According to HSE06+D3, a 2D sheet of TeSe2 in R-3m (1-layer-thick film) has a theoretical energy gap of 0.88 eV. According to HSE06, Pb3PdO4 in I4/mmm (remark: doubtful) has a theoretical energy gap of 0.40 eV. At the HSE06 level, a (100)-oriented SrRuSn3 surface in I4mm (film thickness 4.8 Å) shows a theoretical energy gap of 0.00 eV. At the HISS level, La12PdAuIn4 in P-62m shows a theoretical energy gap of 0.00 eV. At the HSEsol level, PbSnMgSe3 in C2 shows a theoretical energy gap of 0.69 eV. According to PBEsol, Sc5AuAl4 in P4/mmm has a theoretical energy gap of 0.00 eV. At the HSE06 level, a (001)-oriented Bi2SO6 surface in C2/c (film thickness 3.9 Å) shows a theoretical energy gap of 5.06 eV. According to HSE06, a (10-10)-oriented Ru4Pt surface in P63/mmc (film thickness 7.0 Å) has a theoretical energy gap of 0.00 eV. According to SG4, SnGe3Pb3C3 in R3m has a theoretical energy gap of 0.00 eV. According to vdW-DF-cx, Hf4Ti4NiPd3 in Pm has a theoretical energy gap of 0.00 eV. According to HSEsol, a (110)-oriented B2CS surface in I-42d (film thickness 5.8 Å) has a theoretical energy gap of 1.78 eV. At the PBEsol+DMFT level, a (11-20)-oriented BaTiH4 surface in R-3m (film thickness 3.4 Å) shows a theoretical energy gap of 0.00 eV.